Relaxed structures from a DFT study of Cr on Ir's site at the 1/2⟨110⟩ 60° dislocation in Ir (Fm-3m)

They can include metastable forms and reference structures, such as a clean host or a free molecule. Learned potentials proposed many of the starting structures, and made any amorphous part.

The defect in the dipole's cell (CrIr629), relaxed in PBEsol with the first 420 atoms held:
630
Lattice="41.2196 0 -0.6772 1.2199 26.5685 0.7014 0 0 8.1259" pbc="T T T"
Ir 24.336 1.26 -0.314
Ir 35.643 3.057 -0.193
Ir 30.854 3.17 -0.224
Ir 26.027 3.374 -0.24
Ir 32.51 5.323 -0.163
Ir 27.737 5.492 -0.171
Ir 22.82 5.698 -0.175
Ir 40.429 3.069 -0.131
Ir 37.247 5.254 -0.142
Ir 34.148 7.5 -0.118
Ir 38.822 7.468 -0.115
Ir 29.502 7.641 -0.119
Ir 24.94 7.872 -0.109
Ir 20.484 8.04 -0.073
Ir 26.536 10.019 -0.053
Ir 16.011 7.983 0.024
Ir 21.998 10.23 -0.01
Ir 23.564 12.403 0.025
Ir 17.475 10.246 0.074
Ir 19.005 12.484 0.07
Ir 15.953 14.682 0.139
Ir 20.551 14.695 0.09
Ir 22.118 16.889 0.12
Ir 12.946 10.178 0.213
Ir 14.444 12.432 0.158
Ir 11.351 14.57 0.23
Ir 23.715 19.074 0.159
Ir 11.497 7.925 0.259
Ir 9.859 12.287 0.304
Ir 23.893 25.694 0.313
Ir 8.376 9.992 0.387
Ir 5.27 12.09 0.448
Ir 6.76 14.384 0.36
Ir 2.274 7.549 0.544
Ir 6.922 7.704 0.468
Ir 3.773 9.811 0.503
Ir 2.463 0.949 0.604
Ir 3.997 3.19 0.607
Ir 0.762 5.301 0.563
Ir 5.506 5.436 0.586
Ir 7.292 1.122 0.678
Ir 8.803 3.365 0.669
Ir 10.305 5.602 0.677
Ir 12.145 1.304 0.775
Ir 17.028 1.386 0.948
Ir 13.699 3.519 0.879
Ir 21.9 1.357 1.022
Ir 18.641 3.585 1.041
Ir 26.766 1.15 1.052
Ir 33.252 3.097 1.143
Ir 28.447 3.265 1.122
Ir 23.597 3.489 1.104
Ir 15.245 5.711 1.092
Ir 38.034 3.048 1.187
Ir 34.88 5.274 1.2
Ir 39.614 5.263 1.228
Ir 30.131 5.398 1.186
Ir 25.317 5.599 1.183
Ir 20.22 5.746 1.175
Ir 36.484 7.469 1.239
Ir 41.159 7.496 1.235
Ir 31.819 7.558 1.235
Ir 27.206 7.746 1.238
Ir 18.258 8.008 1.315
Ir 22.705 7.995 1.259
Ir 24.265 10.141 1.319
Ir 19.733 10.259 1.379
Ir 25.842 12.299 1.363
Ir 21.284 12.469 1.398
Ir 22.851 14.649 1.43
Ir 5.482 23.209 1.39
Ir 6.988 25.452 1.382
Ir 13.752 7.978 1.495
Ir 15.216 10.219 1.49
Ir 16.726 12.467 1.462
Ir 13.652 14.636 1.533
Ir 18.251 14.704 1.465
Ir 15.171 16.891 1.512
Ir 19.802 16.921 1.481
Ir 12.038 19.034 1.535
Ir 16.707 19.131 1.51
Ir 21.382 19.122 1.511
Ir 8.789 21.141 1.481
Ir 13.537 21.285 1.504
Ir 18.272 21.353 1.531
Ir 10.291 23.387 1.456
Ir 15.081 23.522 1.514
Ir 11.82 25.629 1.454
Ir 12.154 12.372 1.579
Ir 9.054 14.484 1.645
Ir 10.546 16.768 1.584
Ir 7.398 18.868 1.626
Ir 23.007 21.306 1.554
Ir 24.653 23.467 1.613
Ir 19.867 23.557 1.579
Ir 16.652 25.742 1.564
Ir 21.483 25.749 1.647
Ir 9.222 7.81 1.74
Ir 10.664 10.097 1.656
Ir 7.565 12.187 1.735
Ir 5.95 16.577 1.71
Ir 26.309 25.604 1.682
Ir 6.079 9.893 1.807
Ir 4.466 14.286 1.794
Ir 0.049 0.886 1.904
Ir 1.602 3.119 1.934
Ir 3.131 5.362 1.928
Ir 4.603 7.618 1.871
Ir 1.461 9.747 1.895
Ir 2.972 12.011 1.86
Ir 4.875 1.031 1.997
Ir 6.399 3.274 1.99
Ir 7.892 5.521 1.958
Ir 9.719 1.218 2.072
Ir 11.224 3.461 2.081
Ir 14.583 1.353 2.225
Ir 19.468 1.397 2.347
Ir 16.165 3.555 2.34
Ir 12.782 5.647 2.277
Ir 24.336 1.26 2.395
Ir 21.138 3.581 2.435
Ir 35.643 3.057 2.515
Ir 30.854 3.17 2.485
Ir 26.027 3.374 2.469
Ir 32.51 5.323 2.546
Ir 27.737 5.492 2.538
Ir 17.706 5.741 2.507
Ir 22.82 5.698 2.534
Ir 40.429 3.069 2.577
Ir 37.247 5.254 2.567
Ir 34.148 7.5 2.59
Ir 38.822 7.468 2.594
Ir 29.502 7.641 2.589
Ir 24.94 7.872 2.6
Ir 20.484 8.04 2.636
Ir 16.011 7.983 2.732
Ir 26.536 10.019 2.656
Ir 21.998 10.23 2.698
Ir 23.564 12.403 2.733
Ir 4.559 25.355 2.693
Ir 17.475 10.246 2.783
Ir 19.005 12.484 2.778
Ir 15.953 14.682 2.848
Ir 20.551 14.695 2.799
Ir 17.486 16.921 2.847
Ir 22.118 16.889 2.828
Ir 6.395 21.055 2.807
Ir 11.166 21.22 2.848
Ir 7.888 23.301 2.78
Ir 12.688 23.464 2.837
Ir 9.407 25.544 2.772
Ir 12.946 10.178 2.922
Ir 14.444 12.432 2.867
Ir 11.351 14.57 2.938
Ir 12.857 16.839 2.896
Ir 9.711 18.96 2.923
Ir 14.371 19.093 2.871
Ir 19.045 19.142 2.863
Ir 23.715 19.074 2.867
Ir 15.905 21.333 2.87
Ir 20.639 21.343 2.898
Ir 17.475 23.554 2.904
Ir 14.233 25.7 2.857
Ir 11.497 7.925 2.968
Ir 9.859 12.287 3.013
Ir 8.244 16.68 2.993
Ir 22.258 23.529 2.953
Ir 23.893 25.694 3.022
Ir 19.07 25.762 2.969
Ir 8.376 9.992 3.096
Ir 6.76 14.384 3.069
Ir 5.106 18.754 3.079
Ir 6.922 7.704 3.177
Ir 3.773 9.811 3.212
Ir 5.27 12.09 3.156
Ir 2.463 0.949 3.312
Ir 3.997 3.19 3.316
Ir 0.762 5.301 3.272
Ir 5.506 5.436 3.295
Ir 2.274 7.549 3.253
Ir 7.292 1.122 3.386
Ir 8.803 3.365 3.377
Ir 10.305 5.602 3.386
Ir 12.145 1.304 3.484
Ir 13.699 3.519 3.587
Ir 17.028 1.386 3.657
Ir 21.9 1.357 3.731
Ir 18.641 3.585 3.749
Ir 26.766 1.15 3.761
Ir 28.447 3.265 3.831
Ir 23.597 3.489 3.813
Ir 15.245 5.711 3.801
Ir 38.034 3.048 3.895
Ir 33.252 3.097 3.852
Ir 34.88 5.274 3.908
Ir 39.614 5.263 3.937
Ir 30.131 5.398 3.894
Ir 25.317 5.599 3.892
Ir 20.22 5.746 3.883
Ir 36.484 7.469 3.947
Ir 41.159 7.496 3.944
Ir 31.819 7.558 3.943
Ir 27.206 7.746 3.947
Ir 18.258 8.008 4.023
Ir 22.705 7.995 3.968
Ir 24.265 10.141 4.028
Ir 19.733 10.259 4.088
Ir 25.842 12.299 4.071
Ir 21.284 12.469 4.106
Ir 22.851 14.649 4.139
Ir 5.482 23.209 4.098
Ir 6.988 25.452 4.091
Ir 13.752 7.978 4.203
Ir 15.216 10.219 4.199
Ir 16.726 12.467 4.17
Ir 13.652 14.636 4.241
Ir 18.251 14.704 4.174
Ir 15.171 16.891 4.221
Ir 19.802 16.921 4.19
Ir 12.038 19.034 4.244
Ir 16.707 19.132 4.218
Ir 21.382 19.122 4.219
Ir 8.789 21.141 4.19
Ir 13.537 21.285 4.213
Ir 18.272 21.353 4.239
Ir 10.291 23.387 4.164
Ir 15.081 23.522 4.222
Ir 11.82 25.629 4.163
Ir 12.154 12.372 4.288
Ir 10.546 16.768 4.292
Ir 7.398 18.868 4.335
Ir 23.007 21.306 4.263
Ir 24.653 23.467 4.322
Ir 19.867 23.557 4.287
Ir 16.652 25.742 4.273
Ir 9.222 7.81 4.449
Ir 10.664 10.097 4.365
Ir 7.565 12.187 4.444
Ir 9.054 14.484 4.353
Ir 5.95 16.577 4.419
Ir 26.309 25.604 4.39
Ir 21.483 25.749 4.355
Ir 6.079 9.893 4.516
Ir 4.466 14.286 4.503
Ir 0.049 0.886 4.613
Ir 1.602 3.119 4.642
Ir 3.131 5.362 4.637
Ir 4.603 7.618 4.579
Ir 1.461 9.747 4.604
Ir 2.972 12.011 4.569
Ir 4.875 1.031 4.705
Ir 6.399 3.274 4.699
Ir 7.892 5.521 4.667
Ir 9.719 1.218 4.78
Ir 11.224 3.461 4.79
Ir 14.583 1.353 4.933
Ir 16.165 3.555 5.048
Ir 12.782 5.647 4.985
Ir 24.336 1.26 5.103
Ir 19.468 1.397 5.056
Ir 21.138 3.581 5.144
Ir 35.643 3.057 5.224
Ir 30.854 3.17 5.194
Ir 26.027 3.374 5.178
Ir 27.737 5.492 5.246
Ir 17.706 5.741 5.216
Ir 22.82 5.698 5.243
Ir 40.429 3.069 5.286
Ir 32.51 5.323 5.254
Ir 37.247 5.254 5.275
Ir 34.148 7.5 5.299
Ir 38.822 7.468 5.302
Ir 29.502 7.641 5.298
Ir 24.94 7.872 5.308
Ir 20.484 8.04 5.344
Ir 16.011 7.983 5.441
Ir 26.536 10.019 5.365
Ir 21.998 10.23 5.407
Ir 23.564 12.403 5.442
Ir 4.559 25.355 5.402
Ir 17.475 10.246 5.492
Ir 19.005 12.484 5.487
Ir 20.551 14.695 5.508
Ir 22.118 16.889 5.537
Ir 6.395 21.055 5.516
Ir 7.888 23.301 5.489
Ir 12.688 23.464 5.546
Ir 9.407 25.544 5.481
Ir 12.946 10.178 5.63
Ir 14.444 12.432 5.576
Ir 11.351 14.57 5.647
Ir 15.953 14.682 5.556
Ir 12.857 16.839 5.605
Ir 17.486 16.921 5.556
Ir 9.711 18.96 5.631
Ir 14.371 19.093 5.58
Ir 19.045 19.142 5.572
Ir 23.715 19.074 5.576
Ir 11.166 21.22 5.557
Ir 15.905 21.333 5.579
Ir 20.639 21.343 5.607
Ir 17.475 23.554 5.613
Ir 14.233 25.7 5.565
Ir 11.497 7.925 5.676
Ir 9.859 12.287 5.722
Ir 8.244 16.68 5.702
Ir 22.258 23.529 5.662
Ir 23.893 25.694 5.73
Ir 19.07 25.762 5.678
Ir 8.376 9.992 5.804
Ir 6.76 14.384 5.778
Ir 5.106 18.754 5.788
Ir 6.922 7.704 5.885
Ir 3.773 9.811 5.921
Ir 5.27 12.09 5.865
Ir 2.463 0.949 6.021
Ir 3.997 3.19 6.024
Ir 0.762 5.301 5.981
Ir 5.506 5.436 6.003
Ir 2.274 7.549 5.961
Ir 7.292 1.122 6.095
Ir 8.803 3.365 6.086
Ir 10.305 5.602 6.094
Ir 12.145 1.304 6.192
Ir 13.699 3.519 6.296
Ir 17.028 1.386 6.366
Ir 21.9 1.357 6.439
Ir 26.766 1.15 6.47
Ir 28.447 3.265 6.539
Ir 23.597 3.489 6.521
Ir 18.641 3.585 6.458
Ir 15.245 5.711 6.509
Ir 38.034 3.048 6.604
Ir 33.252 3.097 6.561
Ir 34.88 5.274 6.617
Ir 39.614 5.263 6.645
Ir 30.131 5.398 6.603
Ir 25.317 5.599 6.6
Ir 20.22 5.746 6.592
Ir 36.484 7.469 6.656
Ir 41.159 7.496 6.652
Ir 31.819 7.558 6.652
Ir 27.206 7.746 6.655
Ir 18.258 8.008 6.732
Ir 22.705 7.995 6.677
Ir 24.265 10.141 6.737
Ir 19.733 10.259 6.796
Ir 25.842 12.299 6.78
Ir 21.284 12.469 6.815
Ir 22.851 14.649 6.848
Ir 5.482 23.209 6.807
Ir 6.988 25.452 6.799
Ir 13.752 7.978 6.912
Ir 15.216 10.219 6.908
Ir 16.726 12.467 6.879
Ir 18.251 14.704 6.882
Ir 15.171 16.891 6.929
Ir 19.802 16.921 6.899
Ir 16.707 19.132 6.927
Ir 21.382 19.122 6.928
Ir 8.789 21.141 6.899
Ir 13.537 21.285 6.922
Ir 18.272 21.353 6.948
Ir 10.291 23.387 6.873
Ir 15.081 23.522 6.931
Ir 11.82 25.629 6.871
Ir 12.154 12.372 6.997
Ir 13.652 14.636 6.95
Ir 10.546 16.768 7.001
Ir 7.398 18.868 7.043
Ir 12.038 19.034 6.952
Ir 23.007 21.306 6.971
Ir 24.653 23.467 7.03
Ir 19.867 23.557 6.996
Ir 16.652 25.742 6.982
Ir 10.664 10.097 7.074
Ir 9.054 14.484 7.062
Ir 5.95 16.577 7.128
Ir 26.309 25.604 7.099
Ir 21.483 25.749 7.064
Ir 9.222 7.81 7.158
Ir 6.079 9.893 7.224
Ir 7.565 12.187 7.153
Ir 4.466 14.286 7.211
Ir 0.049 0.886 7.322
Ir 3.131 5.362 7.346
Ir 4.603 7.618 7.288
Ir 1.461 9.747 7.313
Ir 2.972 12.011 7.277
Ir 4.875 1.031 7.414
Ir 1.602 3.119 7.351
Ir 6.399 3.274 7.407
Ir 7.892 5.521 7.376
Ir 9.719 1.218 7.489
Ir 11.224 3.461 7.498
Ir 14.583 1.353 7.642
Ir 12.782 5.647 7.694
Ir 19.468 1.397 7.765
Ir 16.165 3.555 7.757
Ir 21.138 3.581 7.852
Ir 17.706 5.741 7.925
Ir 4.559 25.355 8.11
Ir 6.395 21.055 8.225
Ir 7.888 23.301 8.198
Ir 9.407 25.544 8.19
Ir 12.857 16.839 8.313
Ir 17.486 16.921 8.265
Ir 9.711 18.96 8.34
Ir 14.371 19.093 8.289
Ir 19.045 19.142 8.28
Ir 11.166 21.22 8.266
Ir 15.905 21.333 8.287
Ir 20.639 21.343 8.316
Ir 12.688 23.464 8.254
Ir 17.475 23.554 8.321
Ir 14.233 25.7 8.274
Ir 8.244 16.68 8.411
Ir 22.258 23.529 8.371
Ir 19.07 25.762 8.387
Ir 5.106 18.754 8.497
Ir 34.02 0.87 -0.261
Ir 29.193 1.038 -0.292
Ir 38.847 0.853 -0.191
Ir 35.734 9.694 -0.085
Ir 40.365 9.704 -0.111
Ir 31.114 9.809 -0.073
Ir 37.292 11.902 -0.063
Ir 38.818 14.142 -0.052
Ir 40.331 16.385 -0.073
Ir 41.797 18.629 -0.053
Ir 32.694 11.984 -0.033
Ir 28.118 12.184 -0.007
Ir 34.266 14.163 0.005
Ir 29.71 14.354 0.036
Ir 25.146 14.571 0.064
Ir 35.811 16.384 0.054
Ir 31.295 16.516 0.086
Ir 26.729 16.741 0.108
Ir 37.249 18.623 0.141
Ir 32.906 18.657 0.169
Ir 28.345 18.902 0.159
Ir 35.243 20.796 0.23
Ir 30.181 21.046 0.212
Ir 25.383 21.24 0.206
Ir 40.239 20.882 0.267
Ir 36.821 23.007 0.338
Ir 31.906 23.153 0.287
Ir 27.057 23.379 0.269
Ir 28.734 25.497 0.338
Ir 3.661 16.478 0.445
Ir 38.463 25.212 0.427
Ir 33.602 25.268 0.369
Ir 2.17 14.213 0.516
Ir 41.781 23.073 0.465
Ir 0.669 11.955 0.553
Ir 36.431 0.846 1.12
Ir 31.612 0.938 1.075
Ir 33.421 9.738 1.276
Ir 38.051 9.682 1.259
Ir 28.819 9.909 1.29
Ir 34.992 11.929 1.309
Ir 39.589 11.918 1.266
Ir 30.401 12.074 1.334
Ir 36.543 14.129 1.332
Ir 41.1 14.164 1.255
Ir 38.073 16.367 1.336
Ir 3.974 20.984 1.347
Ir 2.132 25.278 1.272
Ir 31.979 14.227 1.374
Ir 27.431 14.467 1.406
Ir 33.571 16.43 1.418
Ir 39.532 18.625 1.398
Ir 29.019 16.634 1.452
Ir 24.428 16.828 1.469
Cr 35.07 18.523 1.473
Ir 30.63 18.787 1.506
Ir 26.039 19.001 1.513
Ir 32.65 20.934 1.568
Ir 37.786 20.871 1.589
Ir 27.773 21.152 1.564
Ir 29.474 23.273 1.631
Ir 34.358 23.027 1.665
Ir 39.325 23.044 1.741
Ir 36.03 25.213 1.745
Ir 31.163 25.383 1.704
Ir 40.912 25.243 1.846
Ir 1.381 16.412 1.886
Ir 2.835 18.654 1.853
Ir 34.021 0.871 2.448
Ir 29.193 1.039 2.417
Ir 1.48 20.937 2.423
Ir 38.848 0.854 2.518
Ir 35.734 9.694 2.623
Ir 40.366 9.704 2.598
Ir 31.114 9.809 2.636
Ir 37.291 11.904 2.643
Ir 40.331 16.386 2.635
Ir 32.693 11.984 2.677
Ir 28.118 12.184 2.702
Ir 38.818 14.143 2.655
Ir 34.265 14.166 2.708
Ir 29.709 14.354 2.746
Ir 35.811 16.387 2.719
Ir 41.797 18.628 2.651
Ir 3.048 23.114 2.668
Ir 25.146 14.571 2.773
Ir 31.293 16.512 2.788
Ir 26.729 16.74 2.816
Ir 32.905 18.643 2.818
Ir 37.255 18.609 2.777
Ir 28.346 18.902 2.863
Ir 35.263 20.818 2.906
Ir 30.182 21.047 2.918
Ir 25.383 21.24 2.915
Ir 40.243 20.882 2.979
Ir 36.832 23.011 3.045
Ir 31.907 23.152 2.993
Ir 27.057 23.379 2.978
Ir 28.734 25.497 3.047
Ir 38.466 25.214 3.134
Ir 33.601 25.27 3.074
Ir 2.17 14.213 3.225
Ir 3.662 16.478 3.154
Ir 41.781 23.074 3.175
Ir 0.67 11.954 3.262
Ir 36.431 0.845 3.828
Ir 31.613 0.935 3.785
Ir 33.42 9.737 3.984
Ir 38.05 9.686 3.969
Ir 28.818 9.904 3.998
Ir 34.991 11.927 4.017
Ir 39.589 11.919 3.974
Ir 30.4 12.072 4.043
Ir 36.545 14.119 4.044
Ir 41.101 14.164 3.962
Ir 38.068 16.371 4.046
Ir 2.132 25.278 3.981
Ir 31.986 14.239 4.082
Ir 27.431 14.466 4.115
Ir 33.555 16.401 4.126
Ir 39.534 18.624 4.105
Ir 3.974 20.984 4.057
Ir 29.017 16.633 4.16
Ir 24.429 16.828 4.177
Ir 35.079 18.543 4.16
Ir 30.626 18.787 4.215
Ir 26.043 19.001 4.224
Ir 32.635 20.93 4.275
Ir 37.778 20.859 4.296
Ir 27.773 21.151 4.272
Ir 29.472 23.273 4.339
Ir 34.348 23.036 4.374
Ir 39.316 23.044 4.448
Ir 31.163 25.382 4.413
Ir 36.03 25.214 4.453
Ir 1.38 16.412 4.595
Ir 2.832 18.654 4.565
Ir 40.91 25.241 4.556
Ir 29.192 1.038 5.125
Ir 1.477 20.936 5.131
Ir 34.02 0.871 5.157
Ir 38.848 0.854 5.227
Ir 35.733 9.693 5.332
Ir 40.366 9.704 5.306
Ir 31.114 9.809 5.345
Ir 40.331 16.384 5.342
Ir 37.291 11.904 5.352
Ir 32.692 11.983 5.385
Ir 28.118 12.183 5.41
Ir 38.821 14.143 5.363
Ir 34.265 14.159 5.421
Ir 41.79 18.63 5.363
Ir 3.046 23.114 5.376
Ir 29.71 14.352 5.454
Ir 25.146 14.571 5.481
Ir 35.821 16.35 5.451
Ir 31.291 16.515 5.501
Ir 26.73 16.741 5.525
Ir 37.286 18.593 5.516
Ir 32.872 18.648 5.556
Ir 28.351 18.902 5.574
Ir 35.232 20.843 5.629
Ir 30.184 21.05 5.628
Ir 25.384 21.24 5.623
Ir 40.235 20.885 5.687
Ir 31.902 23.154 5.703
Ir 27.058 23.379 5.686
Ir 36.829 23.01 5.756
Ir 38.463 25.213 5.845
Ir 33.602 25.265 5.785
Ir 28.733 25.497 5.756
Ir 2.17 14.212 5.933
Ir 3.662 16.477 5.862
Ir 41.782 23.073 5.884
Ir 0.669 11.954 5.97
Ir 36.43 0.845 6.537
Ir 31.613 0.936 6.492
Ir 33.42 9.736 6.693
Ir 38.05 9.686 6.676
Ir 28.818 9.904 6.706
Ir 34.991 11.925 6.726
Ir 39.589 11.919 6.683
Ir 36.546 14.115 6.747
Ir 41.1 14.164 6.672
Ir 2.132 25.278 6.69
Ir 30.4 12.072 6.751
Ir 31.986 14.24 6.795
Ir 27.431 14.467 6.823
Ir 33.556 16.402 6.832
Ir 38.071 16.366 6.757
Ir 39.538 18.622 6.815
Ir 3.975 20.984 6.765
Ir 29.017 16.633 6.87
Ir 24.428 16.828 6.886
Ir 35.077 18.55 6.912
Ir 30.627 18.788 6.923
Ir 26.042 19 6.929
Ir 32.627 20.929 6.979
Ir 37.78 20.857 7.002
Ir 27.774 21.151 6.981
Ir 29.474 23.273 7.049
Ir 34.35 23.03 7.082
Ir 31.164 25.382 7.121
Ir 39.316 23.042 7.157
Ir 36.029 25.213 7.163
Ir 1.38 16.412 7.303
Ir 2.832 18.654 7.268
Ir 40.909 25.241 7.263
Ir 1.482 20.937 7.841
Ir 3.048 23.114 8.085
